Simulation summary

LDA on r2SCAN+rVV10 geometries gives an isolated slab with 6 metal-atom layers built from bulk P21/c HfO2 in the (111) orientation (bare, doped with 2 Al for Hf and 1 O vacancy per 49 Å² cell, dopants in the second cation layer) (remark: not checked against measurements) a solution energy E_sol with respect to α-alumina and monoclinic HfO2 of 1.252 eV per Al and a change in the vacuum level difference across the slab relative to the undoped slab (surface closer to the dopants minus surface farther away) of -0.17 eV.